VO [P6$_3$/mmc, #194] by r2SCAN+U → stabilization energy of the lowest collinear or noncollinear state relative to the ferromagnet 508 meV per magnetic atom
MnSnGeO$_6$ [P4$_2$nm, #102] by r2SCAN+U → calculated band gap E$_g$ 1.19 eV